When RbNa2Sc3Se6 in Cm is calculated with DFT-LDA, the calculated smallest direct gap is 1.715 eV. When TiPH in F4̄3m is calculated with BLYP, the mean atomic volume is 15 Å^3/atom. We ran DFT (r2SCAN) on HfAgZn in P-6m2 and found that its minimum optical phonon frequency ω_min at the Γ point (imaginary modes negative) is 84.42 1/cm. We ran DFT (r2SCAN) on potassium silver bismuth arsenide (K₂Ag₄BiAs) in Pmm2 and found that its calculated density is 5.886 g/cc, its avg. NN distance rNN is 2.931 angstrom, its lattice parameter a is 4.813 angstrom, its b lattice parameter is 7.006 angstrom, its unit-cell edge length c is 6.638 angstrom and its average distance from the Ag site to its 6 nearest neighbors is 2.823 angstrom. When barium magnesium phosphide (BaMg₂P₂) in I4/mmm is calculated with hybrid DFT (HSE06), the calculated smallest direct gap is 1.962 eV. We ran DFT (PBEsol) on CsCdInBr₂Cl₄ in C2 and found that its B0 is 15 GPa. We ran PET-OMat-S (machine-learned potential) on AlIn3P2AsSb in P1 and found that its G_Hill is 29.11 GPa, its E_VRH is 73.87 GPa, its highest Gamma-point phonon wavenumber of the calculated cell is 390.1 1/cm, its In₄P₂AsSb–Al₄P₂AsSb mixing energy (I4̄ endmembers as reference) is 2.396 meV/atom, its ν_VRH is 0.269 and its theoretical Vickers hardness (Hv, empirical model) is 4.396 GPa. When InAu2Sb in Pm (+1.5% uniaxial strain along [010]) is calculated with DFT (r2SCAN), the minimum optical phonon frequency ω_min at the Γ point (imaginary modes negative) is 26.59 1/cm.